r2SCAN meta-GGA run on NaZnP in P4/nmm finished: volume = 18.6 Å³/atom